Calculated properties

Crystal, Case, Theory, Remark, ¹⁷O QCC (C_Q) [MHz]
amorphous InGaZnO4, "O atom (bonded to 3 In and 1 Zn; 3.67 Å from the defect) at an O vacancy (charge +2; the missing O was bonded to 3 In and 1 Zn; nearest metals In at 2.2 Å, Zn at 2.3 Å, In at 2.4 Å, In at 2.6 Å and Ga at 3.1 Å)", HSE06 on r²SCAN geometries, such values missed their lab check; a learned potential made the glass, 3.09